Simulation summary

| crystal | system | method | remark | result |
|---|---|---|---|---|
| wurtzite InN | iridium on the indium site | r2SCAN with HSE06 band edges | an unsure finite-size correction; spin-orbit coupling matters here, and is left out; less sure for a partly filled d or f shell; a charge may not be stable; this method missed its lab check | (+3/+2) defect level above the top of the valence band 0.08 eV; (+3/+2) defect level below the bottom of the conduction band 0.60 eV |
| Ru(dmbd)(CO)2(g) + HF(g) → RuH(dmbd)F(CO)2(g) (oxidative addition) | dmbd: 2,3-dimethylbutadiene | ωB97M-V//ωB97X-D3(BJ) | this method missed its lab check on transition metals' reaction enthalpies | ΔH of reaction at 298 K -40.4 kJ/mol; Gibbs free energy change for the reaction at 100 °C and 1 bar 13.9 kJ/mol; Gibbs free energy change for the reaction at 200 °C and 1 bar 28.2 kJ/mol; Gibbs free energy change for the reaction at 300 °C and 1 bar 42.3 kJ/mol; Gibbs free energy change for the reaction at 400 °C and 1 bar 56.3 kJ/mol |